At the HSE level, Sn3Ge4C (11-20) (P3m1, #156) (10.1 Å film) shows a theoretical bandgap of 0.0 eV.

According to DFT-LDA, a neutral Y monovacancy (VY) in YZrN2 (P4/mmm, #123) (32-atom cell) has a N(E) within ~0.4 eV of EF of 0.167 states/eV per atom.

At the GGA-PBEsol level, O incorporated on the N sublattice (ON) in Sr2RhAuN (P4/mmm, #123) (1 in 6) shows a N(E) within ~0.4 eV of EF of 0.385 states/eV per atom.

According to GGA-PBEsol, NbMo2 (110) (I4/mmm, #139) (11.2 Å film) has a WF of 4.5 eV.